First-principles data

formula; space group; case; method; remark; result; measured
orthorhombic O6 Pb2 Sc1 Ta1; #38; -; DFT (PBEsol); -; lowest optical phonon frequency at Γ (imaginary shown as negative) 44.37 cm⁻¹; -
cubic In1 Li2 Pb1; #225; -; DFT (PBEsol); -; lowest optical phonon frequency at Γ (imaginary shown as negative) 70.57 cm⁻¹; -
cubic ScN; -; (001) plane strained biaxially by +2.4%; PET-MAD-S 1.6 (machine-learned potential); -; lowest optical phonon frequency at Γ (imaginary shown as negative) 293.4 cm⁻¹; -
trigonal C8 Nb1 Si7; #156; -; PET-OMat-S (machine-learned potential); -; lowest optical phonon frequency at Γ (imaginary shown as negative) -52.02 cm⁻¹; -
orthorhombic Hf1 Si1; #65; in the TiSi lattice; DFT (PBEsol); -; lowest optical phonon frequency at Γ (imaginary shown as negative) 180.4 cm⁻¹; -
rhombohedral ordered In₀.₈Ga₀.₂Sb; #160; -; PET-OMat-S (machine-learned potential); -; lowest optical phonon frequency at Γ (imaginary shown as negative) 22.49 cm⁻¹; -
monoclinic B1 In5 N6; #8; -; DFT (PBE); -; lowest optical phonon frequency at Γ (imaginary shown as negative) 84.75 cm⁻¹; -
trigonal Al1 As1 In2 N2; #156; -; PBE+D3; -; lowest optical phonon frequency at Γ (imaginary shown as negative) 33.97 cm⁻¹; -
wurtzite AlP; P63mc; -1.2% biaxial strain in the (11-20) plane; DFT-LDA; -; lowest optical phonon frequency at Γ (imaginary shown as negative) 95.02 cm⁻¹; -
rutile TiO2; P42/mnm; -; DFT (PBEsol); doubtful; lowest optical phonon frequency at Γ (imaginary shown as negative) 83.20 cm⁻¹; -
Ag2CaH2Cl2; P4/mmm; -; PET-MAD-S 1.6+D3(BJ) (machine-learned potential); -; lowest optical phonon frequency at Γ (imaginary shown as negative) -676.3 cm⁻¹; -
B1 Sb1; -; two-dimensional structure; DFT (PBE); -; lowest optical phonon frequency at Γ (imaginary shown as negative) 85.92 cm⁻¹; -
tetragonal Hf1 O9 Pb3 Ti2; #123; -; SevenNet-l3i5 (machine-learned potential); -; lowest optical phonon frequency at Γ (imaginary shown as negative) -226.0 cm⁻¹; -
orthorhombic Na4 O9 P2 Ti1; #67; uniaxial [001] strain of +1%; DFT (PBEsol); -; lowest optical phonon frequency at Γ (imaginary shown as negative) -91.81 cm⁻¹; -
hexagonal ordered W₀.₅Mo₀.₅S₂; #187; -; PBEsol+D3(BJ); -; "lowest optical phonon frequency at Γ (imaginary shown as negative) 42.16 cm⁻¹; relative permittivity εr (electronic contribution, averaged over directions) 12.99; long-wavelength index of refraction (isotropic average) 3.604"; -
orthorhombic Ag1 Br3 Cu2; #63; -; AM05; doubtful: it relaxed to a cell whose proportions differ from the given one's by over 8%; lowest optical phonon frequency at Γ (imaginary shown as negative) -29.82 cm⁻¹; -
2H-WSe₂; #194; (0001) plane strained biaxially by +0.5%; PBE+D3(BJ); -; "lowest optical phonon frequency at Γ (imaginary shown as negative) 25.91 cm⁻¹; relative permittivity εr (electronic contribution, averaged over directions) 13.10; long-wavelength index of refraction (isotropic average) 3.620"; unstrained WSe2 (P63/mmc): refractive index = 4.5 (at 589 nm, only one index listed)
LaY3Pt4Bi4; Cm; -; PET-OMAD-S (machine-learned potential); -; lowest optical phonon frequency at Γ (imaginary shown as negative) 56.31 cm⁻¹; -
orthorhombic F1 In1 Mn1 O5 Sr2; #47; -; MACE-MPA-0 (machine-learned potential); not the ground state; lowest optical phonon frequency at Γ (imaginary shown as negative) -108.0 cm⁻¹; -
D022 TaAl3; I4/mmm; -; MACE-MPA-0 (machine-learned potential); -; lowest optical phonon frequency at Γ (imaginary shown as negative) 176.0 cm⁻¹; -
cuprite (Cu₂O); -; uniaxially strained by +4.5% along [110], zero transverse strain; DFT (PBEsol); -; lowest optical phonon frequency at Γ (imaginary shown as negative) 66.41 cm⁻¹; -
tetragonal Cu1 O6 Pb2 Tl2; #139; -; SevenNet-l3i5 (machine-learned potential); -; lowest optical phonon frequency at Γ (imaginary shown as negative) -93.58 cm⁻¹; -
hcp Ag; #194; uniaxial [0001] strain of -1%; DFT-LDA; -; lowest optical phonon frequency at Γ (imaginary shown as negative) 79.24 cm⁻¹; -
trigonal Ba1 O3 Sr2; #164; uniaxial [0001] strain of -3%; DFT (PBEsol); -; lowest optical phonon frequency at Γ (imaginary shown as negative) 71.72 cm⁻¹; -
Au2ZnO4; I41/amd; -; revPBE+D3(BJ); -; lowest optical phonon frequency at Γ (imaginary shown as negative) 46.06 cm⁻¹; -
cubic ordered Si₀.₁₂₅Ge₀.₈₇₅; #215; -; DFT (PBEsol); -; lowest optical phonon frequency at Γ (imaginary shown as negative) 70.20 cm⁻¹; -
monoclinic Cd4 S1 Se1 Te2; #6; pressurized to 4 GPa; Stillinger-Weber (force field); -; lowest optical phonon frequency at Γ (imaginary shown as negative) 56.36 cm⁻¹; -
orthorhombic O5 Ta2; #59; -; DFT (PBEsol); -; "lowest optical phonon frequency at Γ (imaginary shown as negative) 15.37 cm⁻¹; relative permittivity εr (electronic contribution, averaged over directions) 5.486; long-wavelength index of refraction (isotropic average) 2.342"; O5 Ta2 (phase not stated): electronic permittivity = 4.84 (refractive index squared), refractive index = 2.24 (single crystal, at 514.5 nm)
B1 HfC; -; +1% (001) biaxial strain, out-of-plane dimension fixed; DFT (PBE); -; lowest optical phonon frequency at Γ (imaginary shown as negative) 397.6 cm⁻¹; -
monoclinic ordered NiSn₀.₇₅Si₀.₂₅; #6; -; MACE-MPA-0 (machine-learned potential); -; lowest optical phonon frequency at Γ (imaginary shown as negative) 82.98 cm⁻¹; -
SrYPt4C4; F222; -; MACE-MPA-0 (machine-learned potential); doubtful: it relaxed to a cell whose proportions differ from the given one's by over 8%; lowest optical phonon frequency at Γ (imaginary shown as negative) -191.8 cm⁻¹; -
orthorhombic Cd1 Hg1 Se1 Te1; #25; -; DFT-LDA; -; lowest optical phonon frequency at Γ (imaginary shown as negative) 22.94 cm⁻¹; -